Simulation summary

Task: estimate the BLYP result for rhombohedral Ga2NP (#160).
Answer: calculated VBM–CBM gap 0.00 eV

Q: What does SCAN give for monoclinic Ti3VNi2Al6 (#10)?
A: The DOS within ~0.4 eV of E_F is 0.587 states/eV per atom.

Task: estimate the GGA-PBEsol result for MgCdGa4O8 (F-43m) (-1% uniaxial strain along [110]) (remark: doubtful).
Answer: hole effective mass (harmonic mean over directions) 1.040 mₑ

Task: estimate the PBE+D3 result for trigonal CdZn3O4 (#156).
Answer: bulk modulus K 114 GPa

Task: estimate the vdW-DF-C09 result for trigonal Tl2MoO6 (#162).
Answer: ΔH_f -1.25 eV atom⁻¹

Task: estimate the GGA-PBE result for hexagonal CdZn2O3 (#186) (remark: doubtful: the gap is so narrow that the bands may be crossed or inverted).
Answer: calculated VBM–CBM gap 0.13 eV

Task: estimate the GGA-PBEsol result for triclinic YSc2In2N5 (#1).
Answer: mean atomic volume 12.4 Å³/atom

Task: estimate the r²SCAN result for monoclinic WO3 (#14) (remark: doubtful).
Answer: mean nearest-neighbour (NN) spacing 1.788 angstrom and min. NN distance for W 1.756 angstrom

Task: estimate the GFN1-xTB (tight binding) result for TiO2-II (under uniaxial strain of +0.8% in the [001] direction) (remark: doubtful).
Answer: electron effective mass 3.97 mₑ
When unstrained TiO2 (anatase, I41/amd) is measured, the electron mass is 1 m_e (approximate).

Task: estimate the LAK result for cubic La2YAlO6 (#225).
Answer: calculated min. direct gap 3.360 eV

Task: estimate the GGA-PBE result for SbTaN2O (Fmmm).
Answer: mean atomic volume 13.3 Å³/atom

Task: estimate the GFN1-xTB (tight binding) result for zinc-blende SiGe.
Answer: mean atomic volume 23.1 Å³/atom